Computed values

| Compound | Case | Method | Remark | IR intensity per cell with the field normal to the surface [km/mol] |
|---|---|---|---|---|
| otherwise H-covered Si(001)-2×1 | band of the Si-Si stretch of SiH3 bonded to Si (one mode per cell) at the reacting site after the step Si2H6(g) → Si2H5* + H* (at the two atoms of one dimer (bare Si and bare Ge)), 2.4 nm² cell | r2SCAN+rVV10 | not checked against measurements; this method's intensities are noisy on Si and Ge, and weak ones by twofold or more; the product may have lower forms | 0.7 |
| OH-terminated α-cristobalite SiO2(101) with 4.9 single Si-OH groups per nm² | band of the Si-O stretch of OH bonded to Si (mixed with the motion of the slab's own bonds; the 3rd highest in wavenumber of 3 such; one mode per cell) at the reacting site after the step O-H* + Si(nPr)(OMe)3 → O-Si(nPr)(OMe)2* + MeOH, cell area 1.6 nm² | DFT-PBEsol | not checked against measurements; the product may have lower forms | 19 |